Simulation summary

r²SCAN+U run on Mg4WO5 (I4/m) finished: bulk modulus B = 174 GPa
DFT (r2SCAN) run on cubic Nb6PbSi (#210) finished: bulk modulus B = 166 GPa
DFT (r2SCAN) run on cubic In3S4 (#227) finished: bulk modulus B = 61 GPa
r²SCAN+rVV10 run on monoclinic RbTiO(NO3)3 (#4) finished: bulk modulus B = 15 GPa
DFT (r2SCAN) run on NaAl4W3Re4O27 (P21) finished: bulk modulus B = 141 GPa
DFT (r2SCAN) run on Ga2GeO5 (C2/m) finished: bulk modulus B = 137 GPa
DFT (r2SCAN) run on cubic Co21Ge2B6 (#225) finished: bulk modulus B = 235 GPa
DFT (PBEsol) run on Pt4ZnSi3 (Pmn21) finished: bulk modulus B = 191 GPa
DFT (r2SCAN) run on triclinic Cu2SnO3 (#2) finished: bulk modulus B = 77 GPa
r²SCAN+U run on triclinic Lu3CuO6 (#2) finished: bulk modulus B = 167 GPa
DFT (r2SCAN) run on tetragonal NaCaCu2H6 (#123) finished: bulk modulus B = 75 GPa
DFT (r2SCAN) run on cubic Y4As3Se (#221) finished: bulk modulus B = 84 GPa